gas-phase silyl group transfer between Rh(CH2CHCH2)3 and SiHCl3 producing Rh(CH2CHCH2)2(SiCl3) and CH3CHCH2 by PW6B95-D3(BJ)//ωB97X-D3(BJ) (remark: not checked against measurements) → ΔH_rxn at 298 K -92.1 kJ mol⁻¹
the reaction Al(CH3CH(CH2)CH3)2(N(CH3)2)* → Al(CH3CH(CH2)CH3)(N(CH3)2)* + CH3CH(CH2)CH3* on Al/Sc-terminated Al3Sc(111) by harmonic transition-state theory on rev-vdW-DF2 (remark: this method missed its lab check on barriers) → log10 of the forward rate constant in s⁻¹ at 200 °C 7.3, log10 of the forward rate constant in s⁻¹ at 300 °C 8.3, log10 of the forward rate constant in s⁻¹ at 400 °C 9.0, log10 of the reverse reaction rate per site in s⁻¹ at unit coverages and 300 °C 6.2, log₁₀ of the surface reaction probability per collision from the gas phase at 300 °C 0.0
Pca2₁ Hf0.5Zr0.5O2 with 6.25% La on cation sites, compensated by vacancies on 1.56% of O sites, (111) thin film under 0% biaxial strain, one quasirandom Hf15Zr15La2O63 supercell by DFT-r2SCAN (remark: not checked against measurements) → a-axis lattice constant 5.294 Å, b-axis lattice constant 5.081 Å, unit-cell dimension along the c axis 5.129 Å
clean (100) surface of silicon with p(2×2) ordering of buckled dimers, Br atom (in Br3Si; bonded to Si; one of 3 alike) of reacted SiBr4 (split into Br3Si (on Si) and Br (on Si)), surface coverage 0.85 nm⁻² by r2SCAN on r2SCAN+rVV10 geometries (remark: other products may be lower) → initial-state Bader charge of Br (no core hole) -0.65 e, Br Bader charge (core-hole state, incl. hole charge) 0.05 e, screening electrons gained by the adsorbate with the core hole (Bader count, which overstates charge transfer) 0.31, CLS_max − CLS_min for Br 3d5/2 over like atoms (initial state) 0.10 eV